Within GW (G0W0 from HSE06), Pb₂HfSnO₆ (Fm3̄m, no. 225) is found to have a calculated min. direct gap of 3.470 eV.
CuAgB2Se4 (I-4) (+0.5% biaxial strain in the (001) plane) was studied in HSE, where its calculated min. direct gap equals 2.639 eV, its strain energy equals 0.281 meV per atom and its mean in-plane stress (negative in compression) equals 0.513 GPa.